DFT results

When hexagonal La2O3 (P-3m1) (+2.25% shear strain between [1-100] and [11-20]) is calculated with PET-OMAD-S (machine-learned potential), the lowest zone-center optical phonon frequency (negative if imaginary) is 115.7 cm⁻¹.